Compound, Symmetry, Case, Method, Remark, Result
MoSi2, I4/mmm, "C11b structure, in tension along [101], other stresses relaxed", GGA-PBEsol, past the first instability in r2SCAN, true stress at 12.5% tensile strain 35.1 GPa; true stress at 15% tensile strain 36.4 GPa; true stress at 17.5% tensile strain 36.1 GPa; true stress at 20% tensile strain 33.8 GPa
CoSi2, #225, "fluorite-type structure, in uniaxial strain normal to (100), lateral lattice held", GGA-PBEsol, past the first instability in r2SCAN, true stress at 45% tensile strain 37.4 GPa; true stress at 48% tensile strain 37.5 GPa; true stress at 51% tensile strain 37.4 GPa; true stress at 54% tensile strain 37.1 GPa; true stress at 57% tensile strain 36.7 GPa
Ir, Fm-3m, "under a constant hydrostatic tension of 2 GPa, in tension along [100], other stresses relaxed, stress and strain counted from the hydrostatic state", GGA-PBEsol, past the first instability in r2SCAN, true stress at 12.5% tensile strain 43.9 GPa; true stress at 15% tensile strain 47.4 GPa; true stress at 17.5% tensile strain 49.7 GPa; true stress at 20% tensile strain 50.9 GPa; true stress at 22.5% tensile strain 51.4 GPa; true stress at 25% tensile strain 51.6 GPa
GaN, #186, "ordered alloy with In substituting for 1 of 6 Ga atoms, wurtzite-type, uncharged Ga5InN6 cell in space group P31m, [0001] tensile loading with all other stresses relaxed to zero", RPBE, -, true stress at 12.2% tensile strain 23.3 GPa; true stress at 12.5% tensile strain 23.3 GPa; true stress at 13.1% tensile strain 22.6 GPa; true stress at 13.8% tensile strain 21.5 GPa; true stress at 15% tensile strain 15.3 GPa
WSi2, #139, "C11b structure, uniaxial [001] tension superimposed on a constant hydrostatic tensile stress of 2 GPa, other stress components relaxed, stress and strain relative to the hydrostatic state", r²SCAN, -, true stress at 1% tensile strain 5.16 GPa; true stress at 2.5% tensile strain 12.1 GPa; true stress at 5% tensile strain 21.4 GPa; true stress at 7.5% tensile strain 28.2 GPa
RuAl, Pm-3m, "in tension along [221], other stresses relaxed", GGA-PBEsol, -, true stress at 1% tensile strain 3.08 GPa; true stress at 2.5% tensile strain 7.30 GPa; true stress at 5% tensile strain 13.3 GPa; true stress at 7.5% tensile strain 18.0 GPa; true stress at 10% tensile strain 21.6 GPa; true stress at 12.5% tensile strain 24.1 GPa
W, Im-3m, "in tension along [110], other stresses relaxed", GGA-PBEsol, -, true stress at 15% tensile strain 42.1 GPa; true stress at 17.5% tensile strain 46.2 GPa; true stress at 20% tensile strain 49.5 GPa
SiO2, P3121, "α-quartz structure, in tension along [0001], other stresses relaxed", GGA-PBEsol, past the first instability in r2SCAN, true stress at 47.5% tensile strain 70.5 GPa; true stress at 48.8% tensile strain 66.5 GPa; true stress at 50% tensile strain 63.5 GPa; true stress at 51.2% tensile strain 61.3 GPa; true stress at 52.5% tensile strain 57.8 GPa
Al, Fm-3m, "under a constant hydrostatic pressure of 4 GPa, in tension along [100], other stresses relaxed, stress and strain counted from the hydrostatic state", RPBE, past the first instability in r2SCAN, true stress at 35% tensile strain 15.7 GPa; true stress at 37.5% tensile strain 15.8 GPa; true stress at 40% tensile strain 15.8 GPa; true stress at 42.5% tensile strain 15.7 GPa; true stress at 45% tensile strain 15.5 GPa
TaN, #187, "WC structure, uniaxial tensile stress along [0001] superimposed on a constant 8 GPa hydrostatic pressure, stress and strain measured from the pressurized state", r²SCAN, past the first instability in r2SCAN, true stress at 17.5% tensile strain 103.3 GPa; true stress at 20% tensile strain 111.6 GPa; true stress at 22.5% tensile strain 118.5 GPa; true stress at 25% tensile strain 124.1 GPa; true stress at 27.5% tensile strain 128.3 GPa; true stress at 30% tensile strain 130.9 GPa
Cu, #225, "strained along the (100) plane normal, no lateral cell relaxation", r²SCAN, past the first instability in r2SCAN, true stress at 30% tensile strain 26.7 GPa; true stress at 33% tensile strain 26.9 GPa; true stress at 36% tensile strain 26.8 GPa; true stress at 39% tensile strain 26.5 GPa; true stress at 42% tensile strain 25.9 GPa
GaP, #216, [100] tensile deformation with full transverse and shear relaxation, r²SCAN, -, true stress at 1% tensile strain 1.07 GPa; true stress at 2.5% tensile strain 2.73 GPa; true stress at 5% tensile strain 5.62 GPa; true stress at 7.5% tensile strain 8.56 GPa; true stress at 10% tensile strain 11.5 GPa; true stress at 12.5% tensile strain 14.4 GPa
LiNbO3, R3c, "LiNbO3-type structure, in tension along [10-11], other stresses relaxed", GGA-PBEsol, the structure may change to another form before the highest stress; past the first instability in r2SCAN, true stress at 18.8% tensile strain 11.6 GPa; true stress at 20% tensile strain 11.6 GPa; true stress at 22.5% tensile strain 11.4 GPa; true stress at 25% tensile strain 10.3 GPa
RuSi, #221, [111] tensile deformation with full transverse and shear relaxation, GGA-PBEsol, -, true stress at 1% tensile strain 2.09 GPa; true stress at 2.5% tensile strain 5.31 GPa; true stress at 5% tensile strain 10.0 GPa; true stress at 7.5% tensile strain 13.9 GPa
Ga2O3, #12, "β-Ga2O3 structure, b < c < a, β = 104°, uniaxial strain perpendicular to (100), in-plane lattice parameters fixed", GGA-PBEsol, -, true stress at 1.2% tensile strain 2.48 GPa; true stress at 3% tensile strain 6.00 GPa; true stress at 6% tensile strain 10.9 GPa; true stress at 7.5% tensile strain 12.7 GPa
HfO2, #14, "baddeleyite cell with a < b < c and β = 100°, tensile strain along [101] under uniaxial-stress conditions", RPBE, -, true stress at 1% tensile strain 2.06 GPa; true stress at 2.5% tensile strain 4.60 GPa; true stress at 3.8% tensile strain 5.89 GPa; true stress at 4.4% tensile strain 6.15 GPa; true stress at 5% tensile strain 5.98 GPa; true stress at 7.5% tensile strain -1.15 GPa
InP, F-43m, "ordered alloy with Sc on 1 of 8 In sites, neutral In7ScP8 cell of symmetry F-43m, in tension along [111], other stresses relaxed", RPBE, -, true stress at 1% tensile strain 0.85 GPa; true stress at 2.5% tensile strain 2.12 GPa; true stress at 5% tensile strain 4.16 GPa; true stress at 7.5% tensile strain 6.02 GPa; true stress at 10% tensile strain 7.57 GPa; true stress at 12.5% tensile strain 8.70 GPa
Ta, Im-3m, "under a constant hydrostatic pressure of 8 GPa, in tension along [111], other stresses relaxed, stress and strain counted from the hydrostatic state", r²SCAN, past the first instability in r2SCAN, true stress at 22.5% tensile strain 27.6 GPa; true stress at 25% tensile strain 29.7 GPa; true stress at 27.5% tensile strain 31.7 GPa; true stress at 30% tensile strain 33.1 GPa; true stress at 32.5% tensile strain 34.1 GPa; true stress at 35% tensile strain 34.8 GPa
NiAl, #221, "stretched along [100] with all other stress components relaxed to a constant 8 GPa hydrostatic pressure, stress and strain in excess of their hydrostatic values", GGA-PBEsol, past the first instability in r2SCAN, true stress at 40% tensile strain 37.1 GPa; true stress at 42.5% tensile strain 40.2 GPa; true stress at 45% tensile strain 42.9 GPa; true stress at 47.5% tensile strain 45.3 GPa; true stress at 50% tensile strain 47.3 GPa; true stress at 52.5% tensile strain 48.9 GPa
AuAl2, #225, "CaF2 prototype, tensile axis ∥ [110], all other σij = 0", GGA-PBEsol, -, true stress at 1% tensile strain 1.17 GPa; true stress at 2.5% tensile strain 3.19 GPa; true stress at 5% tensile strain 6.69 GPa; true stress at 7.5% tensile strain 10.0 GPa; true stress at 10% tensile strain 12.6 GPa; true stress at 12.5% tensile strain 13.9 GPa
TiN, #225, "stretched along [100] with all other stress components relaxed to a constant 4 GPa hydrostatic pressure, stress and strain in excess of their hydrostatic values", r²SCAN, -, true stress at 1% tensile strain 5.88 GPa; true stress at 2.5% tensile strain 13.4 GPa; true stress at 5% tensile strain 23.1 GPa; true stress at 7.5% tensile strain 30.1 GPa
Si, #227, "ordered alloy with Bi substituting for 1 of 16 Si atoms, cell formula Si15Bi, SG F-43m, charge 0, tensile axis [111], other σij = 0", GGA-PBEsol, -, true stress at 15% tensile strain 15.7 GPa; true stress at 17.5% tensile strain 15.7 GPa; true stress at 18.8% tensile strain 15.6 GPa; true stress at 20% tensile strain 15.0 GPa
GaAs, #216, [221] tensile deformation with full transverse and shear relaxation, GGA-PBEsol, -, true stress at 1% tensile strain 1.19 GPa; true stress at 2.5% tensile strain 2.89 GPa; true stress at 5% tensile strain 5.48 GPa; true stress at 7.5% tensile strain 7.69 GPa; true stress at 10% tensile strain 9.54 GPa; true stress at 12.5% tensile strain 11.0 GPa
AlN, #186, "ordered alloy with Sc substituting for 1 of 4 Al atoms, wurtzite-type, uncharged Al3ScN4 cell in space group P3m1 with full (0001) monolayers of Sc, [0001] tensile loading with all other stresses relaxed to zero", RPBE, -, true stress at 1% tensile strain 2.38 GPa; true stress at 2.5% tensile strain 6.13 GPa; true stress at 5% tensile strain 12.6 GPa; true stress at 7.5% tensile strain 18.8 GPa; true stress at 10% tensile strain 24.0 GPa; true stress at 12.5% tensile strain 27.8 GPa